r²SCAN gives Ba2C3 in Pnnm, No. 58 a lowest zone-centre optic mode frequency (negative when imaginary) of 56.90 cm-1.